| Formula | Space group | System | Method | ²⁷Al quadrupolar coupling constant [MHz] | Voronoi atomic spin population ρ [electrons] |
|---|---|---|---|---|---|
| wurtzite aluminium nitride | P6_3mc | aluminum-site gallium next to the nitrogen self-interstitial, charge +1, spin 1, about Cs symmetry, nucleus: Al with 4 N at 1.85 to 1.90 Å, 1.9 Å from the atom with the most spin | DD-PBE0 on HSE06 geometries | 14.4 | 0.035 |